Simulation summary

TASK gives FrCsKNbO4 in I-4 (remark: doubtful) a m<sub>h</sub>* (harmonic average over directions) of 7.611 m_e.